ferroelectric orthorhombic HfO2, pair made of the oxygen self-interstitial and the oxygen self-interstitial, most stable configuration of each charge state by DD-r2SCAN (remark: not checked against measurements) → relaxation volume ΔV_rel of the +2 charge state, Fermi energy at the valence band edge 16.8 Å³, relaxation volume ΔV_rel of the +2 charge state, Fermi energy at the conduction band edge 20.5 Å³, linear strain dependence of the formation energy under in-plane biaxial tension on (001), defect charge +2, Fermi level pinned at the valence band edge -274 meV/%, first derivative of the defect formation energy with respect to tensile strain, [100] uniaxial stress, q = +2, Fermi level pinned at the top of the valence band -125 meV/%